DFT results

Q: What does RPBE give for pseudomorphic ruthenium on nickel (100) (remark: the same calculation in r2SCAN+rVV10 missed its lab check on wetting; the program warned about an electronic state)?
A: The energy cost per atom of placing the first monolayer in the second layer, with the substrate's top layer above it is -0.12 eV.